DFT results

Q: What does PBE+D3(BJ) give for MoW3Se12 (space group P4, No. 75) (remark: doubtful: the gap is so narrow that the bands may be inverted)?
A: The hole effective mass (harmonic mean over directions) is 0.574 m₀.

Task: estimate the DFT (LDA) result for a 2D form of MgPbO2 (space group P4mm, No. 99) (1 monolayer).
Answer: formation energy per atom -1.82 eV per atom

Q: What does DFT (PBEsol) give for a (11-20) slab of TiAlN2 (space group P3m1, No. 156) (thickness t = 4.7 Å)?
A: The nearest-neighbor distance averaged over all atoms is 1.858 Å, the slab thickness d between the centres of the outermost atoms is 3.210 Å and the shortest nearest-neighbor distance is 1.818 Å.

Q: What does PET-OMat-S+D3(BJ) (machine-learned potential) give for a sheet of GaTe (space group R3m) (3 layers)?
A: The cleaving energy is 0.32 J m-2.

Q: What does DFT (PBEsol) give for a (001) slab of rock salt PbTe (thickness t = 19.3 Å)?
A: The surface energy per unit area is 0.23 J m-2.

Q: What does DFT (r2SCAN) give for a neutral F self-interstitial (F_i) in NaAuF4 (space group I4/mcm, No. 140) (24 atoms per supercell)?
A: The theoretical largest eigenvalue gap in the neighborhood of the Fermi level is 2.046 eV and the theoretical HOMO-LUMO gap is 0.149 eV.

Q: What does SevenNet-0 (machine-learned potential) give for HfZr3O8 (space group P1, No. 1)?
A: The incompressibility is 163 GPa.

Task: estimate the HSE06@PBE result for a (110) slab of anatase-type ZrO2 (thickness t = 5.7 Å).
Answer: theoretical bandgap 5.82 eV
Measurements on bulk ZrO2 (phase not stated) find a band gap of 5.7 eV (approximate).

Q: What does DFT (PBE) give for a neutral Al-on-Ag antisite in AgAl3 (space group P-1) (32-atom cell)?
A: The electronic density of states near the Fermi level (within about 0.4 eV) is 0.355 states/eV per atom.

Task: estimate the DFT (PBEsol) result for PtPdTe4 (space group P21/c, No. 14) (remark: doubtful).
Answer: formation energy per atom -0.27 eV per atom

Q: What does DFT (LDA) give for a (110) slab of InSb-I (thickness t = 11.7 Å)?
A: The conduction band minimum below the vacuum level is 4.33 eV.
As measured, it has an electron affinity of 4.59 eV (single crystal, (110) face, photoelectric threshold minus gap).

Q: What does DFT (r2SCAN) give for ScZnSi (space group P-6m2, No. 187)?
A: The electronic density of states near the Fermi level (within about 0.4 eV) is 0.418 states/eV per atom.

Task: estimate the LDA (VWN) result for a 2D form of 1T-TiSe2 (4-layer-thick film).
Answer: electronic density of states near the Fermi level (within about 0.2 eV) 0.322 states/eV per atom

Q: What does WC give for the (11-20) surface of rhombohedral Bi (space group R-3m) (9.2 Å film) (remark: doubtful: it includes the strain energy of another functional's geometry)?
A: The surface energy per unit area is 0.41 J m-2.
In experiments on Bi (phase not stated), the mean surface energy is 0.55 J/m² (523 K, approximate value).

Q: What does DFT (PBEsol) give for a P-for-N substitution (PN) in rock salt ZrN (substituted fraction x = 1/16)?
A: The electronic density of states near the Fermi level (within about 0.4 eV) is 0.319 states/eV per atom.

Q: What does DFT (PBEsol) give for a (11-20) slab of VC (space group P-6m2, No. 187) (thickness t = 7.0 Å) (remark: doubtful)?
A: The electronic density of states near the Fermi level (within about 0.2 eV) is 0.521 states/eV per atom.